Calculated properties

According to Stillinger-Weber (force field), Cd5S4Se (R3m) (at 6 GPa) (remark: without LO-TO splitting) has a top optical phonon of 407 cm⁻¹.
According to BEEF-vdW, Ag1 Hf1 Mg1 Zn1 (F-43m) (remark: without LO-TO splitting) has a top optical phonon of 235 cm⁻¹.
At the r²SCAN level, Hg1 Se1 Te1 Zn1 (R3m) (remark: without LO-TO splitting) shows a top optical phonon of 216 cm⁻¹.
At the r²SCAN level, Cd6S4SeTe (P3m1) (remark: without LO-TO splitting) shows a top optical phonon of 290 cm⁻¹.